First-principles data

## Al3LaCaO7 [Cmm2]
r2SCAN results
high-frequency dielectric constant ε∞: 3.13
ε_ion: 8.47
refractive index (RI): 1.77
linear birefringence: 0.038
optical reflectivity at photon energies below Eg: 0.077
electronic dipole polarizability: 15.5 Å³ per formula unit

## ZnScGaO4 [R3m]
HSE06 results
high-frequency dielectric constant ε∞: 3.74
refractive index (RI): 1.93
linear birefringence: 0.028
optical reflectivity at photon energies below Eg: 0.101
electronic dipole polarizability: 8.99 Å³ per formula unit

## BiLa3O7 [Cmcm]
HSE06 results
high-frequency dielectric constant ε∞: 4.26
refractive index (RI): 2.06
linear birefringence: 0.032
optical reflectivity at photon energies below Eg: 0.121
electronic dipole polarizability: 21.5 Å³ per formula unit

## InSnAsSe [P3m1]
r2SCAN and r2SCAN+rVV10 results
high-frequency dielectric constant ε∞: 11.1
ε_ion: 2.08
refractive index (RI): 3.33
linear birefringence: 0.125
optical reflectivity at photon energies below Eg: 0.290
electronic dipole polarizability: 21.4 Å³ per formula unit

## SrCuCrS3 [P21/m]
HSE06 results
high-frequency dielectric constant ε∞: 6.92
refractive index (RI): 2.63
linear birefringence: 0.374
optical reflectivity at photon energies below Eg: 0.202
electronic dipole polarizability: 18.2 Å³ per formula unit

## Ba2CuB2O6 [C2/m]
HSE06 results
high-frequency dielectric constant ε∞: 3.22
refractive index (RI): 1.79
linear birefringence: 0.136
optical reflectivity at photon energies below Eg: 0.081
electronic dipole polarizability: 15.2 Å³ per formula unit

## lead sesquioxide [P21/c]
r2SCAN results
high-frequency dielectric constant ε∞: 6.52
ε_ion: 19.5
refractive index (RI): 2.55
linear birefringence: 0.065
optical reflectivity at photon energies below Eg: 0.191
electronic dipole polarizability: 12.1 Å³ per formula unit

## pyrargyrite Ag3SbS3 [R3c]
HSE06 results
high-frequency dielectric constant ε∞: 7.70
refractive index (RI): 2.77
linear birefringence: 0.154
optical reflectivity at photon energies below Eg: 0.221
electronic dipole polarizability: 25.3 Å³ per formula unit
experiment: refractive index 3.1 (pyrargyrite, at 589 nm), size of the birefringence 0.2 (pyrargyrite, single crystal, at 589 nm)

## Au2CaSr4O8 [I4/mmm]
r2SCAN results
high-frequency dielectric constant ε∞: 4.34
ε_ion: 14.9
refractive index (RI): 2.08
linear birefringence: 0.149
optical reflectivity at photon energies below Eg: 0.124
electronic dipole polarizability: 27.6 Å³ per formula unit

## Li3BN2 [P42/mnm]
r2SCAN results
high-frequency dielectric constant ε∞: 3.64
ε_ion: 12.7
refractive index (RI): 1.91
linear birefringence: 0.060
optical reflectivity at photon energies below Eg: 0.098
electronic dipole polarizability: 6.22 Å³ per formula unit

## Bi2PtRuZr2 [I-42d]
r2SCAN results
high-frequency dielectric constant ε∞: 19.1
ε_ion: 7.98
refractive index (RI): 4.37
linear birefringence: 0.000
optical reflectivity at photon energies below Eg: 0.394
electronic dipole polarizability: 27.5 Å³ per formula unit

## Ru2TmBa3O9 [P63/mmc]
r2SCAN and HSE06 results
high-frequency dielectric constant ε∞: 5.64
ε_ion: 17.6
refractive index (RI): 2.37
linear birefringence: 0.532
optical reflectivity at photon energies below Eg: 0.166
electronic dipole polarizability: 31.2 Å³ per formula unit

## ZnMnTeSe [R3m]
r2SCAN+rVV10 and HSE06 results
high-frequency dielectric constant ε∞: 6.26
ε_ion: 2.51
refractive index (RI): 2.50
linear birefringence: 0.040
optical reflectivity at photon energies below Eg: 0.184
electronic dipole polarizability: 16.1 Å³ per formula unit

## Bi4PbTe7 [P-3m1]
r2SCAN and r2SCAN+rVV10 results
high-frequency dielectric constant ε∞: 24.2
ε_ion: 58.2
refractive index (RI): 4.92
linear birefringence: 0.812
optical reflectivity at photon energies below Eg: 0.439
electronic dipole polarizability: 88.4 Å³ per formula unit

## BeHoKF6 [P21/m]
r2SCAN results
high-frequency dielectric constant ε∞: 2.13
ε_ion: 4.93
refractive index (RI): 1.46
linear birefringence: 0.019
optical reflectivity at photon energies below Eg: 0.035
electronic dipole polarizability: 7.57 Å³ per formula unit

## SnCaSiS4 [P21/m]
r2SCAN and r2SCAN+rVV10 results
remark: has imaginary modes
high-frequency dielectric constant ε∞: 6.42
refractive index (RI): 2.53
linear birefringence: 0.305
optical reflectivity at photon energies below Eg: 0.188
electronic dipole polarizability: 24.6 Å³ per formula unit
highest polar LO phonon frequency: 591 1/cm

## BiAgF4 [P4/mmm]
HSE06 results
high-frequency dielectric constant ε∞: 2.96
refractive index (RI): 1.72
linear birefringence: 0.060
optical reflectivity at photon energies below Eg: 0.070
electronic dipole polarizability: 8.59 Å³ per formula unit

## GaVF4 [C2/c]
r2SCAN+U and HSE06 results
high-frequency dielectric constant ε∞: 3.19
ε_ion: 17.4
refractive index (RI): 1.79
linear birefringence: 0.052
optical reflectivity at photon energies below Eg: 0.080
electronic dipole polarizability: 8.35 Å³ per formula unit

## HfSrSiO5 [C2/c]
HSE06 results
high-frequency dielectric constant ε∞: 3.20
refractive index (RI): 1.79
linear birefringence: 0.063
optical reflectivity at photon energies below Eg: 0.080
electronic dipole polarizability: 10.8 Å³ per formula unit

## SrBa4O5 [I4/m]
HSE06 results
high-frequency dielectric constant ε∞: 3.63
refractive index (RI): 1.91
linear birefringence: 0.003
optical reflectivity at photon energies below Eg: 0.097
electronic dipole polarizability: 22.8 Å³ per formula unit

## Sr2CaMoO6 [P21/c]
r2SCAN results
high-frequency dielectric constant ε∞: 4.29
ε_ion: 18.4
refractive index (RI): 2.07
linear birefringence: 0.022
optical reflectivity at photon energies below Eg: 0.122
electronic dipole polarizability: 17.2 Å³ per formula unit

## KVH2P2O6 [Cmc21]
HSE06 results
high-frequency dielectric constant ε∞: 2.73
refractive index (RI): 1.65
linear birefringence: 0.142
optical reflectivity at photon energies below Eg: 0.061
electronic dipole polarizability: 13.2 Å³ per formula unit

## Zn3V4(PO4)6 [P-1]
HSE06 results
high-frequency dielectric constant ε∞: 3.28
refractive index (RI): 1.81
linear birefringence: 0.046
optical reflectivity at photon energies below Eg: 0.083
electronic dipole polarizability: 42.0 Å³ per formula unit

## V2TiO4 [Fd-3m]
PBEsol+U results
high-frequency dielectric constant ε∞: 7.99
ε_ion: 3.79
refractive index (RI): 2.83
linear birefringence: 0.000
optical reflectivity at photon energies below Eg: 0.228
electronic dipole polarizability: 12.7 Å³ per formula unit

## cooperite (platinum(II) sulfide)
r2SCAN results
high-frequency dielectric constant ε∞: 12.8
ε_ion: 0.86
refractive index (RI): 3.58
linear birefringence: 0.726
optical reflectivity at photon energies below Eg: 0.318
electronic dipole polarizability: 7.11 Å³ per formula unit

## Al2La6SiS14 [P3]
HSE06 results
high-frequency dielectric constant ε∞: 5.87
refractive index (RI): 2.42
linear birefringence: 0.046
optical reflectivity at photon energies below Eg: 0.173
electronic dipole polarizability: 79.8 Å³ per formula unit

## Bi2OS2 [P4/nmm]
HSE06 results
high-frequency dielectric constant ε∞: 12.6
refractive index (RI): 3.56
linear birefringence: 1.025
optical reflectivity at photon energies below Eg: 0.315
electronic dipole polarizability: 20.6 Å³ per formula unit

## ScZn2AsO6 [C2/c]
r2SCAN results
high-frequency dielectric constant ε∞: 4.07
ε_ion: 10.7
refractive index (RI): 2.02
linear birefringence: 0.123
optical reflectivity at photon energies below Eg: 0.114
electronic dipole polarizability: 13.3 Å³ per formula unit

## CrAg6SiO8 [I41/amd]
HSE06 results
high-frequency dielectric constant ε∞: 4.88
refractive index (RI): 2.21
linear birefringence: 0.052
optical reflectivity at photon energies below Eg: 0.142
electronic dipole polarizability: 29.6 Å³ per formula unit

## SrBa2TeO6 [Fm-3m]
r2SCAN results
remark: has imaginary modes
high-frequency dielectric constant ε∞: 3.63
refractive index (RI): 1.91
linear birefringence: 0.000
optical reflectivity at photon energies below Eg: 0.097
electronic dipole polarizability: 17.8 Å³ per formula unit
highest polar LO phonon frequency: 735 1/cm

## sodium pyrosulfate [P-1]
HSE06 results
high-frequency dielectric constant ε∞: 2.22
refractive index (RI): 1.49
linear birefringence: 0.050
optical reflectivity at photon energies below Eg: 0.039
electronic dipole polarizability: 9.63 Å³ per formula unit

## Ga2BaO3S [Imm2]
r2SCAN results
high-frequency dielectric constant ε∞: 3.77
ε_ion: 8.03
refractive index (RI): 1.94
linear birefringence: 0.040
optical reflectivity at photon energies below Eg: 0.102
electronic dipole polarizability: 14.0 Å³ per formula unit